We ran DFT (r2SCAN) on HfZrFeRu [F-43m] and found that its mean spins by Hirshfeld partitioning (Fe) is 1.22 μB. When orthorhombic Ag₂Au [Cmcm] is calculated with DFT (r2SCAN), the principal EFG component Vzz at the Au site is -1.57 ×10²¹ V/m², the EFG asymmetry (Au) is 0.39, the unsigned quadrupole coupling constant (QCC) of Au is 20.7 MHz and the frequency of the uppermost Au NQR line is 10.6 MHz. We ran r²SCAN+rVV10 on the TiN (001)–Zr (0001) interface (remark: this method failed its lab check) and found that its contact angle is 41 °. When the Mo₂C (101)–Ca (111) interface is calculated with r²SCAN+rVV10, the ideal work of separation is 2.40 J/m^2, the W_adh (upper limit 2 × metal surface energy) is 1.05 J/m^2 and the contact angle is 0 °. We ran r²SCAN+rVV10 shifted to the HSE06 gap on monoclinic titanium trisulfide [P2₁/m] and found that its direct optical absorption coefficient α at λ = 589 nm is 11 per μm. When electron transport in tetragonal CaCuTeF [P4/nmm] is calculated with HSE06 + SOC, the thermoelectric power at 300 K and a carrier density of 1e+18 cm⁻³ is -610 uV/K, the thermoelectric power at 300 K and a carrier density of 1e+19 cm⁻³ is -413 uV/K, the thermoelectric power at 300 K and a carrier density of 1e+20 cm⁻³ is -223 uV/K and the thermoelectric power at 300 K and a carrier density of 1e+21 cm⁻³ is -89 uV/K. We ran r²SCAN with HSE06 band edges on substitutional niobium on the titanium site in triclinic Mg₄TiN₄ [P1̄] (defect formation energy minimized over growth conditions) (remark: further charges may be stable) and found that its formation energy at the VBM for charge state +1 is -2.00 eV and its formation energy at the VBM for charge state 0 is 0.74 eV. We ran DFT (r2SCAN) on the random-alloy phase of RuₓCo₁₋ₓSi (x = 0.25) [P2₁3] and found that its formation energy per atom is -0.5 eV/atom. When monoclinic Na₃FeO₃ [Cc] is calculated with r²SCAN + SOC, the magnetic anisotropy constant K is 0.034 MJ/m³ and the magnetocrystalline energy is 0.020 meV per magnetic atom. When cubic Mn₄P₆N₁₂S [I4̄3m] (at T = 600 K) is calculated with DFT (r2SCAN), the median group speed of heat-conducting phonon modes is 3.8 km/s. We ran r²SCAN+rVV10 with HSE06 band edges on Nb on Ti's site in α-TiNBr [Pmmn] (in equilibrium with the phases into which the crystal would decompose) (remark: further charges may be stable) and found that its formation energy at the VBM for charge state +1 is -1.43 eV and its formation energy at the VBM for charge state 0 is 0.16 eV. When a niobium interstitial in monoclinic aluminum niobate (defect formation energy minimized over growth conditions) is calculated with r²SCAN with HSE06 band edges, the formation energy at the VBM for charge state +5 is -12.51 eV, the formation energy at the VBM for charge state +4 is -10.42 eV, the formation energy at the VBM for charge state +3 is -7.91 eV, the formation energy at the VBM for charge state +2 is -4.34 eV, the formation energy at the VBM for charge state +1 is -0.54 eV and the formation energy at the VBM for charge state 0 is 3.76 eV.